At the MACE-MPA-0 (machine-learned potential) level, Au3 Nb1 in P4/nmm (remark: doubtful: the cell is unstable against strain in DFT) shows a modulus of rigidity (Hill average) of 24.17 GPa, a VRH Young's modulus of 68.52 GPa, a stiffness matrix element C11 of 149.1 GPa, a stiffness matrix element C12 of 144.2 GPa, a stiffness matrix element C13 of 116.0 GPa and a stiffness matrix element C33 of 190.8 GPa. At the PET-OMAD-S (machine-learned potential) level, Hf3NbCN3 in Pm-3m shows a modulus of rigidity (Hill average) of 157.3 GPa, a VRH Young's modulus of 393.4 GPa, a stiffness matrix element C11 of 571.4 GPa, a stiffness matrix element C12 of 108.6 GPa, a stiffness matrix element C44 of 121.0 GPa and a Voigt-Reuss-Hill Poisson ratio ν_VRH of 0.251. At the LDA level, BeS (beryllium sulfide) in P4_2/mnm shows a modulus of rigidity (Hill average) of 46.31 GPa, a VRH Young's modulus of 119.4 GPa, a stiffness matrix element C11 of 134.2 GPa, a stiffness matrix element C12 of 75.62 GPa and a stiffness matrix element C13 of 57.76 GPa. According to PBEsol, Ag2 Ge1 Se1 Te2 in Cmc2_1 has a modulus of rigidity (Hill average) of 13.64 GPa, a VRH Young's modulus of 37.48 GPa, a Voigt-Reuss-Hill Poisson ratio ν_VRH of 0.374, an isotropic aggregate V_P of 3.347 km/s, a transverse sound velocity v_t of the polycrystalline aggregate of 1.499 km/s and a Debye temperature Θ_D from the average sound velocity of 165.0 K. At the SG4 level, YScInN3 in P3m1 shows a modulus of rigidity (Hill average) of 107.8 GPa, a VRH Young's modulus of 271.0 GPa, a stiffness matrix element C11 of 356.3 GPa, a stiffness matrix element C12 of 112.2 GPa and a stiffness matrix element C13 of 98.77 GPa. According to HSE06, Cu1 Hf1 Rh1 Sn1 in F-43m has a modulus of rigidity (Hill average) of 34.57 GPa, a VRH Young's modulus of 96.99 GPa, a stiffness matrix element C11 of 177.5 GPa, a stiffness matrix element C12 of 160.5 GPa, a stiffness matrix element C44 of 79.14 GPa and a Voigt-Reuss-Hill Poisson ratio ν_VRH of 0.403. At the MACE-MPA-0+D3(BJ) (machine-learned potential) level, Cd2 Mg5 Se7 in R3m shows a modulus of rigidity (Hill average) of 15.52 GPa, a VRH Young's modulus of 42.12 GPa, a stiffness matrix element C11 of 76.47 GPa, a stiffness matrix element C12 of 39.29 GPa, a stiffness matrix element C13 of 32.77 GPa and a stiffness matrix element C33 of 79.19 GPa. According to r2SCAN, Ba2 O6 Pd1 Zr1 in Fm-3m has a modulus of rigidity (Hill average) of 97.71 GPa, a VRH Young's modulus of 244.8 GPa, a stiffness matrix element C11 of 322.0 GPa, a stiffness matrix element C12 of 86.50 GPa and a stiffness matrix element C44 of 86.24 GPa. At the PET-OMat-S (machine-learned potential) level, Ga1 Si3 Y4 in Cm shows a modulus of rigidity (Hill average) of 57.40 GPa, a VRH Young's modulus of 139.6 GPa, a largest normal-mode wavenumber at the simulation cell's Brillouin-zone center of 321.1 1/cm, a ΔE_mix vs. Cmcm YGa and Cmcm YSi of -11.17 meV atom⁻¹, a Voigt-Reuss-Hill Poisson ratio ν_VRH of 0.216 and an isotropic aggregate V_P of 5.774 km/s. At the PET-OMAD-S (machine-learned potential) level, ScAuZnAl in F-43m shows a modulus of rigidity (Hill average) of 28.22 GPa, a VRH Young's modulus of 77.64 GPa, a stiffness matrix element C11 of 119.6 GPa, a stiffness matrix element C12 of 96.07 GPa, a stiffness matrix element C44 of 50.02 GPa and a Voigt-Reuss-Hill Poisson ratio ν_VRH of 0.376. At the EAM (force field) level, CoPt2Ni2 in I4mm shows a modulus of rigidity (Hill average) of 56.34 GPa, a VRH Young's modulus of 154.5 GPa, a stiffness matrix element C11 of 293.0 GPa, a stiffness matrix element C12 of 145.7 GPa, a stiffness matrix element C13 of 182.5 GPa and a stiffness matrix element C33 of 211.1 GPa. At the MACE-MPA-0+D3(BJ) (machine-learned potential) level, Ba2In2O5 (barium indate) in P2_1/c shows a modulus of rigidity (Hill average) of 7.94 GPa, a VRH Young's modulus of 22.33 GPa, a Voigt-Reuss-Hill Poisson ratio ν_VRH of 0.406, an isotropic aggregate V_P of 3.277 km/s, a transverse sound velocity v_t of the polycrystalline aggregate of 1.303 km/s and a Debye temperature Θ_D from the average sound velocity of 154.4 K.